{"formula": "gaseous SnF2Cl2", "case": "name: dichlorodifluorotin", "xc": "G0W0@ωB97X-D3(BJ)//ωB97X-D3(BJ)", "remark": "not checked against measurements", "EB of occupied level 8 (numbered from the HOMO, degenerate levels grouped) [eV]": 18.7, "EB of occupied level 9 (numbered from the HOMO, degenerate levels grouped) [eV]": 26.3, "EB of occupied level 10 (numbered from the HOMO, degenerate levels grouped) [eV]": 36.4}
{"formula": "Pca2₁ HfO2 with 12.5% Gd on cation sites, compensated by vacancies on 3.12% of O sites", "case": "biaxially strained (0%) (001) film, single Hf28Gd4O62 SQS, coherent polarization reversal by exchange of the polar and nonpolar spacer layers", "xc": "HSE06 on r2SCAN+rVV10 geometries", "remark": "not checked against measurements", "energy barrier to polarisation reversal, ΔEb [meV per formula unit]": 49.0}
{"formula": "bare Ru(0001)", "case": "band of the C-C stretch of CH bonded to two C and Ru (mixed with the bend of CH bonded to two C and Ru; the 5th highest in wavenumber of 5 such; one mode per cell) at the reacting site after the step RuCp2 → Ru(C5H5)* + C5H5*, 1.0 nm² cell", "xc": "r2SCAN+rVV10", "remark": "not checked against measurements; the product may have lower forms", "IIR per cell (E ⊥ surface) [km/mol]": 0.0}
{"formula": "amorphous In-Zn-O with In:Zn = 1:1", "case": "O atom (of a hydroxyl; neighbours Zn at 2.18 Å (which has 5 O), In at 2.24 Å (5 O), In at 2.25 Å (5 O); H at 0.986 Å; 0.99 Å from the defect) at interstitial H (charge +1; as a hydroxyl; nearest metals Zn at 2.3 Å, Zn at 2.3 Å, Zn at 2.6 Å, In at 2.6 Å and In at 2.8 Å)", "xc": "LAK ΔSCF on r2SCAN geometries", "remark": "a learned potential made the glass; without the cell's charged background, about 0.2 eV higher per unit of positive charge", "XPS chemical shift ΔEb of the O 1s level relative to its mean in the defect-free film [eV]": 1.35}
{"formula": "reaction Al(iPr-amd)(C2H5)2* → Al(C2H5)2* + iPr-amd* on Al/Cu-terminated θ-CuAl2(101)", "case": "iPr-amd: N,N'-diisopropylacetamidinate", "xc": "optB88-vdW//rev-vdW-DF2", "remark": "the same calculation in rev-vdW-DF2 missed its lab check", "activation energy from the adsorbed reactant [eV]": 0.16, "apparent activation barrier, referenced to the gas-phase reactant [eV]": -1.08}
{"formula": "Al1 Sc1", "sg": "Pm-3m", "case": "aluminum-site osmium (Os_Al), rich limits from the elemental reference phases or the onset of spontaneous vacancy formation, neglecting secondary compound phases", "xc": "optB86b-vdW on r2SCAN geometries", "remark": "not checked against measurements", "heat of solution of bulk osmium at the Sc-rich limit [eV]": -1.43, "heat of solution of bulk osmium at the Al-rich limit [eV]": -0.48}
{"formula": "RuSi (ruthenium monosilicide)", "sg": "Pm-3m", "case": "single additional Cr atom, Si-site kick-out, with the displaced Si kept in the cell", "xc": "DFT (r2SCAN)", "Cr magnetic moment [μ_B]": 2.78, "V_rel [Å³]": 25.6, "closest Cr-Ru contact [Å]": 2.60, "closest Cr-Si contact [Å]": 2.63}
{"formula": "GeSe in non-crystalline form", "case": "reaction Ge-Se + HCl → Ge-Cl + H-Se of one molecule with one Ge-Se bond, at one 2.41 Å bond picked for a low transition state, with the attacked Ge bonded to 1 Se and 3 Ge, and the leaving Se to 2 Ge at an angle of 113° to the bond, with the molecule beside it, before it reacts", "xc": "r2SCAN+rVV10", "remark": "a learned potential made the glass", "atoms-in-molecules (AIM) charge on the Ge undergoing attack [e]": 0.30, "Bader effective charge of the departing Se atom [e]": -0.61, "net Bader charge on the reacting molecule's Cl [e]": -0.39, "net atomic charge of the transferred H from Bader analysis [e]": 0.33}